First-principles data

* La2IrPd (space group Amm2): OFR2 density of states within about 0.2 eV of the Fermi level 0.572 states/eV per atom, mean Fermi velocity 5.242 10⁵ m/s
* NaKInGaF6 (space group F-43m, No. 216), [001], [110] shear strain component = +1.5%: r²SCAN+D3(BJ)-ATM energy relative to the unstrained cell 0.140 meV/atom, shear stress 0.215 GPa
* SnPtS2Se2 (space group P-3m1, No. 164): rVV10 (remark: doubtful: it relaxed to a cell whose proportions differ from the given one's by over 8%) density of states within about 0.4 eV of the Fermi level 0.220 states/eV per atom
* Ba3Mg2Cu2Bi4 (space group P-3m1): evGW@r²SCAN computed smallest direct gap 0.353 eV
* BaCaAuP (space group F-43m): WC hole mass (harmonic mean over directions) 0.246 m_e, shear modulus (Hill average) 18.38 GPa, Young's modulus (Hill average) 49.18 GPa, elastic constant C11 101.2 GPa, elastic constant C12 25.45 GPa
* Ag2Cu3 (space group R-3m, No. 166): r2SCAN meta-GGA volume 14.9 Å³/atom
* Hg2TeSe (space group P-4m2, No. 115): DFT (PBEsol) (remark: doubtful; metallic, and in good metals electrons carry most of the heat; the lattice part leaves out scattering by electrons, so may be too high) lattice thermal conductivity across the c axis at 300 K 0.752 W/(m K)
* SnNbAsO6 (space group P312, No. 149): r2SCAN meta-GGA (remark: without LO-TO splitting) highest zone-center phonon frequency 759 cm-1
* Bi4Te4I3Cl (space group Cm): r²SCAN+D3(BJ) hole mass (harmonic mean over directions) 0.790 m_e
* Mo3WC4 (space group Cm, No. 8): optB86b-vdW density of states within about 0.4 eV of the Fermi level 0.470 states/eV per atom
* Ga3AlAs2Sb2 (space group P3m1, No. 156), (11-20) in-plane biaxial strain of -2%: DFT (PBEsol) lattice constant a 4.111 Å, lattice constant c 13.40 Å, density 5.240 g/cm³, mean distance to the nearest neighbour 2.492 Å, shortest distance from Sb to its first shell of neighbours 2.565 Å, longest distance from Sb to its first shell of neighbours 2.620 Å
* Ti2Te (space group I4/mmm, No. 139): r2SCAN meta-GGA formation energy -0.46 eV/atom
* RuS2 (ruthenium disulfide) (space group P42/mnm, No. 136): DFT (PBEsol) density of states within about 0.2 eV of the Fermi level 0.376 states/eV per atom
* NbCdI4 (space group C2/m, No. 12): DFT-LDA density of states within about 0.2 eV of the Fermi level 0.682 states/eV per atom
* Si3Ge5 (space group Pmm2): GFN1-xTB (tight binding) volume 23.4 Å³/atom
* V3Ni2 (space group I4/mmm), +2% uniaxial strain along [001]: PET-OMat-S (machine-learned potential) (remark: without LO-TO splitting) highest zone-center phonon frequency 283 cm-1